Computed values

compound	case	method	remark	defect level (-1/-2) above EV of a-SiO₂ [eV]	CTL (-1/-2) depth below the a-SiO₂ CBM [eV]
C vacancy near the interface of SiO2 on 4H-SiC(11-20)	3.8 Å into the 4H-SiC from interface 1, at a site bonded to 4 Si	HSE	one site in one model; a metastable level; this method missed its lab check	5.22	2.25